Within DFT-r2SCAN, Mo₃CrRh₁₁Pt (space group Amm2, no. 38) is found to have a mass density of 12.35 g cm⁻³, a signed distance to the hull of all other phases (positive above) of 25 meV per atom, an E_coh per atom of 5.60 eV per atom and an electronic DOS g(EF) of 0.91 per eV per atom.
Within DFT-r2SCAN, Rh₇IrAl₈ (space group P4/mmm, no. 123) is found to have a calculated band gap Eg of 0.0 eV.